Calculated properties

Experiment gives GeS (Pnma) a band gap of 1.8 eV (300 K).
Q: What does revTPSS give for orthorhombic germanium(II) sulfide?
A: The calculated band gap is 1.05 eV.

In the lab, ZnGeAs2 (I-42d) shows a band gap of 1.16 eV (chalcopyrite).
Task: estimate the HSEsol result for chalcopyrite zinc germanium diarsenide.
Answer: calculated least direct gap 1.10 eV